compound & system & method & remark & result \\
\hline
an S vacancy with added NH near the interface of amorphous HfO2 on monolayer MoS2 & 1.5 Å into the monolayer MoS2 from interface 1 & r²SCAN+rVV10 & one site in one model; the passivant doesn't stay bonded at the defect; this method missed its lab check & O–H separation at charge state 0 0.992 angstrom; harmonic O-H stretch wavenumber, charge state 0 3179 1/cm; harmonic O-D stretch wavenumber at charge state 0 2314 1/cm \\
regular Si-Si bond with added OH near the interface of nitrided SiO2 on Si(001) & depth in Si = 1.2 Å, relative to interface 1 & DFT (r2SCAN) & one site in one model; this method missed its lab check & O–H separation at charge state +1 0.972 angstrom; harmonic O-H stretch wavenumber, charge state +1 3653 1/cm; anharmonically corrected O-H stretching frequency, q = +1 3470 1/cm; harmonic O-D stretch wavenumber at charge state +1 2659 1/cm; anharmonic O-D stretch wavenumber at charge state +1 2562 1/cm \\
an O vacancy with added H near the interface of amorphous SiO2 on amorphous InGaZnO4 & 5.6 Å into the amorphous SiO2 from interface 2 & DFT (r2SCAN) & one site in one model; the passivant doesn't stay bonded at the defect; this method missed its lab check & O–H separation at charge state +3 0.999 angstrom; harmonic O-H stretch wavenumber, charge state +3 3137 1/cm; anharmonically corrected O-H stretching frequency, q = +3 2794 1/cm; harmonic O-D stretch wavenumber at charge state +3 2284 1/cm; anharmonic O-D stretch wavenumber at charge state +3 2106 1/cm \\
substitutional N on an O site with added H near the amorphous Al2O3/amorphous InGaZnO4 interface & a-Al2O3 side of interface 1, d = 2.7 Å & DFT (r2SCAN) & one site in one model; the passivant doesn't stay bonded at the defect; its depth differs with its charge; this method missed its lab check & O–H separation at charge state +5 0.973 angstrom; harmonic O-H stretch wavenumber, charge state +5 3616 1/cm; anharmonically corrected O-H stretching frequency, q = +5 3413 1/cm; harmonic O-D stretch wavenumber at charge state +5 2633 1/cm; anharmonic O-D stretch wavenumber at charge state +5 2525 1/cm \\